Simulation summary

Q: What does PET-OMat-S (machine-learned potential) give for Rh substituting for Pt (next to 6 Te) in PtSeTe in P-3m1 (1 in 8)?
A: The substitutional energy is -0.04 eV.

Q: What does DFT-PBEsol give for Sb substituting for Sn in AgSnSe2 in R-3m (1 in 7)?
A: The substitutional energy is 0.43 eV.

Task: estimate the vdW-DF2 result for Hg substituting for Ag in AgCd2CCl in Pm (1 in 6) (remark: doubtful: it includes the strain energy of another functional's geometry).
Answer: substitutional energy 0.21 eV

Task: estimate the DFT (LDA) result for Sb substituting for Se (site 5 of 7) in Al8Se7S in Pm (1 in 14).
Answer: substitutional energy 2.61 eV

Task: estimate the PET-OMAD-S (machine-learned potential) result for the Ag(Sc) defect in cubic Sc in Fm-3m (1 in 27).
Answer: substitutional energy -0.24 eV

Q: What does optB88-vdW give for the Sb(Zr) defect in trigonal WZrSeTe3 in P3m1 (1 in 4) (remark: doubtful: it includes the strain energy of another functional's geometry)?
A: The substitutional energy is 3.57 eV.

Q: What does DFT-r2SCAN give for the Ag(Si) defect (site 1 of 2) in coesite (SiO2) (1 in 8)?
A: The substitutional energy is 12.63 eV.

Q: What does rVV10 give for the As(C) defect in trigonal Si2CGe in P3m1 (1 in 9) (remark: doubtful: it includes the strain energy of another functional's geometry)?
A: The substitutional energy is -0.81 eV.

Task: estimate the DFT-PBEsol result for the Bi(Se) defect in tetragonal Li2Mg3As2Se in P4/mmm (1 in 4).
Answer: substitutional energy 3.32 eV

Task: estimate the DFT-PBEsol result for Zn substituting for Ga in Cu6GaSn in P-6m2 (1 in 6).
Answer: substitutional energy 0.20 eV

Task: estimate the DFT-r2SCAN result for the Cl(S) defect (site 1 of 6) in trigonal HgZnS2 in P3m1 (1 in 18).
Answer: substitutional energy -0.01 eV

Q: What does r2SCAN+rVV10 give for Mg substituting for Si (next to 2 Ge and 2 Si) in GeSi5 in Imm2 (1 in 25) (remark: doubtful: it includes the strain energy of another functional's geometry)?
A: The substitutional energy is 2.21 eV.